Simulation summary

r2SCAN+rVV10 gives a free-standing (010) film of 6 cation layers cut from monoclinic (P21/c) Hf0.5Zr0.5O2 (Hf and Zr in alternate planes, in-plane lattice relaxed, with areas as cut, bare) (remark: the same calculation in HSE06 missed its lab check; the k-mesh can miss a band edge) a bulk-based ionization potential (IP) of the surface with higher E_vac of 8.15 eV and an IE from the bulk valence band edge (lower-E_vac face) of 8.13 eV. HSE06 on r2SCAN+rVV10 geometries gives a polar o-phase (Pca21) HfO2 (101) film with 4 layers of metal ions and vacuum on both sides (c as polar axis, positive polar surface functionalized with OH⁻ and negative one with H⁺, areal density 1 per 36 Å² each) (remark: not checked against measurements; sensitive to the arrangement of H; the k-mesh can miss a band edge) an ionization potential of the positively poled surface of 6.85 eV, an ionization energy of the negative polar surface of 6.95 eV, an electron affinity of the positive polar surface of 1.46 eV, an electron affinity (negative polarization face) of 1.56 eV and a calculated band gap (counting any surface states) of 5.4 eV. one-shot HSE06 on r2SCAN+rVV10 orbitals and geometries gives a free-standing (001) film of 6 cation layers cut from monoclinic (P21/c) ZrO2 (with 1 × (O replaced by NH) on each face per 27 Å² cell) (remark: this method missed its lab check; sensitive to the arrangement of H; the k-mesh can miss a band edge) an IE from the bulk valence band edge (two-face mean) of 7.38 eV.